## N diffusion along the Σ3(112)[1-10] symmetric tilt GB in bcc W
RPBE results
remark: the same calculation in r2SCAN missed its lab check
relative energy of substitutional N, referenced to the most stable N state there: 1.95 eV
relative stability of the N interstitial (energy above the lowest-energy N state there): 0.00 eV

## interfacial diffusion of N at the Cu(111)/Ru(0001) coincidence interface, 13:12 surface unit cells, twist angle 16.1°, in-plane strain in Ru of -2.7% and -2.7%
r²SCAN results
remark: this method missed its lab check; an idealized interface; metastable, as the host can rebuild around the defect
relative energy of substitutional N, referenced to the most stable N state there: 0.69 eV

## N diffusion along the Σ17 (530)[001] symmetric tilt grain boundary in bcc Mo
RPBE results
remark: the same calculation in r2SCAN missed its lab check
relative energy of substitutional N, referenced to the most stable N state there: 1.06 eV
relative stability of the N interstitial (energy above the lowest-energy N state there): 0.00 eV

## N diffusion along the coincidence interface of Mo(110) with N-terminated wurtzite AlN(000-1), periodic interface cell with 6:5 surface cells, 19.5° between the lattices, AlN strain 1.4% × -0.6%
PBEsol results
remark: the same calculation in r2SCAN missed its lab check; an idealized interface
relative energy of substitutional N, referenced to the most stable N state there: 0.16 eV
relative stability of the N interstitial (energy above the lowest-energy N state there): 0.00 eV

## intergranular diffusion of N along the Σ5 (210)[001] symmetrical tilt boundary in fcc Ir
PBEsol results
remark: the same calculation in r2SCAN missed its lab check
relative energy of substitutional N, referenced to the most stable N state there: 0.52 eV
relative stability of the N interstitial (energy above the lowest-energy N state there): 0.00 eV